Simulation summary

[vdW-DF3-opt1] Nb2Ta2CN [P-3m1, no. 164]: DOS within ~0.2 eV of E_F = 0.381 states/eV per atom
[r2SCAN+rVV10] Ni5AsTe2 [I4/mmm, no. 139]: computed E_gap = 0.00 eV
[DFT (PBEsol)] PdK2F3Br [Amm2, no. 38]: bulk modulus B = 22 GPa
[r2SCAN meta-GGA] Al3GaAsSb3 [Amm2, no. 38], at 1 GPa: volume = 27.3 Å³/atom
[MACE-MPA-0 (machine-learned potential)] VAu [P4/nmm], at 16 GPa (remark: doubtful: it relaxed to a cell whose proportions differ from the given one's by over 8%): volume = 14.2 Å³/atom
[MACE-MPA-0 (machine-learned potential)] MoTi3Si2 [Fmm2, no. 42]: E_form = -0.64 eV atom⁻¹
[DFT-LDA] Mg2AsPSe6 [R3]: E_form = -0.53 eV atom⁻¹
[EAM (force field)] CuTi3 [Pm-3n, no. 223]: longitudinal acoustic velocity (polycrystalline average) = 5.010 km s⁻¹, aggregate shear-wave velocity V_S = 2.248 km s⁻¹, θ_D from elastic constants = 296.8 K
[MACE-MPA-0 (machine-learned potential)] InNbZr2 [P4/mmm, no. 123]: G_H = 38.50 GPa, E_VRH = 102.5 GPa, elastic constant C11 = 133.3 GPa, elastic constant C12 = 98.93 GPa, elastic constant C13 = 78.20 GPa, elastic constant C33 = 135.0 GPa
[DFT (PBEsol)] AlZnY4 [P4/mmm, no. 123]: basal-plane ρλ = 16.49 10⁻¹⁶ Ω m², ρλ figure of merit for c-axis transport = 26.59 10⁻¹⁶ Ω m², ν_H = 0.250, longitudinal acoustic velocity (polycrystalline average) = 4.435 km s⁻¹, aggregate shear-wave velocity V_S = 2.559 km s⁻¹, θ_D from elastic constants = 286.9 K
[r2SCAN meta-GGA] W2NiAl3 [R-3m], -3% uniaxial strain along [0001]: volume = 13.4 Å³/atom
[HSE06 hybrid DFT] Zn6AuPdIr4 [I4/mmm, no. 139], +2% uniaxial strain along [001]: computed E_gap = 0.00 eV
[PET-OMat-S (machine-learned potential)] SnFeMn2 [F-43m, no. 216]: G_H = 54.08 GPa, E_VRH = 140.2 GPa, elastic constant C11 = 148.2 GPa, elastic constant C12 = 97.74 GPa, elastic constant C44 = 89.58 GPa, ν_H = 0.296
[DD-r2SCANH] Al2NaS3I [Cm, no. 8], -1.5% biaxial strain in the (001) plane: computed E_gap = 4.57 eV
[DFT (PBEsol)] PtBiTe [Pmn21] (remark: without LO-TO splitting): highest phonon wavenumber at q = 0 (without LO–TO splitting) = 165 cm⁻¹
[MACE-MPA-0 (machine-learned potential)] AlCu2Ag [I4/mmm, no. 139]: elastic constant C44 = 61.37 GPa, ν_H = 0.355